{"formula": "Ba2Pd4As3P", "sg": "P-4m2", "xc": "r2SCAN meta-GGA", "imaginary part of the dielectric constant due to interband transitions at 0.5 eV": 47, "imaginary part of the dielectric constant due to interband transitions at 0.75 eV": 30, "imaginary part of the dielectric constant due to interband transitions at 1 eV": 33, "imaginary part of the dielectric constant due to interband transitions at 1.25 eV": 23, "imaginary part of the dielectric constant due to interband transitions at 1.5 eV": 13, "imaginary part of the dielectric constant due to interband transitions at 2 eV": 7.0}
{"formula": "ZnPt3La2P4", "sg": "P-4m2", "xc": "r2SCAN meta-GGA", "imaginary part of the dielectric constant due to interband transitions at 0.5 eV": 75, "imaginary part of the dielectric constant due to interband transitions at 0.75 eV": 45, "imaginary part of the dielectric constant due to interband transitions at 1 eV": 30, "imaginary part of the dielectric constant due to interband transitions at 1.25 eV": 20, "imaginary part of the dielectric constant due to interband transitions at 1.5 eV": 16, "imaginary part of the dielectric constant due to interband transitions at 2 eV": 13}
{"formula": "AgNiSr2P2", "sg": "P-6m2", "xc": "r2SCAN meta-GGA", "imaginary part of the dielectric constant due to interband transitions at 0.5 eV": 14, "imaginary part of the dielectric constant due to interband transitions at 0.75 eV": 19, "imaginary part of the dielectric constant due to interband transitions at 1 eV": 4.0, "imaginary part of the dielectric constant due to interband transitions at 1.25 eV": 5.4, "imaginary part of the dielectric constant due to interband transitions at 1.5 eV": 4.9, "imaginary part of the dielectric constant due to interband transitions at 2 eV": 6.6}
{"formula": "Ni6PtSb", "sg": "P-6m2", "xc": "r2SCAN meta-GGA", "imaginary part of the dielectric constant due to interband transitions at 0.5 eV": 106, "imaginary part of the dielectric constant due to interband transitions at 0.75 eV": 70, "imaginary part of the dielectric constant due to interband transitions at 1 eV": 49, "imaginary part of the dielectric constant due to interband transitions at 1.25 eV": 38, "imaginary part of the dielectric constant due to interband transitions at 1.5 eV": 31, "imaginary part of the dielectric constant due to interband transitions at 2 eV": 22}
{"formula": "Al5GaAg6", "sg": "C2/m", "xc": "r2SCAN meta-GGA", "imaginary part of the dielectric constant due to interband transitions at 3 eV": 10, "imaginary part of the dielectric constant due to interband transitions at 5 eV": 3.6}
{"formula": "Ni2ScLaAs2", "sg": "P-3m1", "xc": "r2SCAN meta-GGA", "imaginary part of the dielectric constant due to interband transitions at 0.5 eV": 14, "imaginary part of the dielectric constant due to interband transitions at 0.75 eV": 20, "imaginary part of the dielectric constant due to interband transitions at 1 eV": 23, "imaginary part of the dielectric constant due to interband transitions at 1.25 eV": 19, "imaginary part of the dielectric constant due to interband transitions at 1.5 eV": 18, "imaginary part of the dielectric constant due to interband transitions at 2 eV": 17}
{"formula": "InCu2Mg", "sg": "P63/mmc", "xc": "r2SCAN meta-GGA", "imaginary part of the dielectric constant due to interband transitions at 0.5 eV": 41, "imaginary part of the dielectric constant due to interband transitions at 0.75 eV": 15, "imaginary part of the dielectric constant due to interband transitions at 1 eV": 12, "imaginary part of the dielectric constant due to interband transitions at 1.25 eV": 11, "imaginary part of the dielectric constant due to interband transitions at 1.5 eV": 15, "imaginary part of the dielectric constant due to interband transitions at 2 eV": 29}
{"formula": "AlNiCoSc2", "sg": "Imm2", "xc": "r2SCAN meta-GGA", "imaginary part of the dielectric constant due to interband transitions at 3 eV": 15, "imaginary part of the dielectric constant due to interband transitions at 5 eV": 6.8}